DFT results

| formula | space group | case | theory | result |
|---|---|---|---|---|
| orthorhombic MgFeCrO4 | #74 | temperature: 300 | Boltzmann equation in the hybrid HSE06 | average phonon linewidth-to-frequency ratio at 300 K from the Boltzmann transport equation with HSE06 1.01 %; wave-like tunneling fraction of κL at 300 K from the Boltzmann transport equation with HSE06 1.44 % |
| orthorhombic MnVO4 | #74 | temperature: 300 | Boltzmann equation in the hybrid HSE06 | average phonon linewidth-to-frequency ratio at 300 K from the Boltzmann transport equation with HSE06 2.80 %; wave-like tunneling fraction of κL at 300 K from the Boltzmann transport equation with HSE06 6.61 % |
| tetragonal lanthanum copper oxysulfide | #129 | temperature: 300 | Boltzmann equation in the hybrid HSE06 | average phonon linewidth-to-frequency ratio at 300 K from the Boltzmann transport equation with HSE06 8.24 % |
| tetragonal BaAg2GeS4 | #121 | - | Boltzmann equation in the hybrid HSE06 | average phonon linewidth-to-frequency ratio at 300 K from the Boltzmann transport equation with HSE06 8.22 % |
| Sr2Ti3O8 | C2/m | - | Boltzmann equation in the hybrid HSE06 | average phonon linewidth-to-frequency ratio at 300 K from the Boltzmann transport equation with HSE06 19.07 % |
| monoclinic AlV2O6 | #4 | temperature: 300 | Boltzmann equation in the hybrid HSE06 | average phonon linewidth-to-frequency ratio at 300 K from the Boltzmann transport equation with HSE06 2.05 %; wave-like tunneling fraction of κL at 300 K from the Boltzmann transport equation with HSE06 9.89 % |
| monoclinic Cu3MgFe2O8 | #12 | temperature: 300 | Boltzmann equation in the hybrid HSE06 | average phonon linewidth-to-frequency ratio at 300 K from the Boltzmann transport equation with HSE06 0.88 %; wave-like tunneling fraction of κL at 300 K from the Boltzmann transport equation with HSE06 1.42 % |
| monoclinic MnSb4O12 | #3 | temperature: 300 | Boltzmann equation in the hybrid HSE06 | average phonon linewidth-to-frequency ratio at 300 K from the Boltzmann transport equation with HSE06 1.74 %; wave-like tunneling fraction of κL at 300 K from the Boltzmann transport equation with HSE06 4.92 % |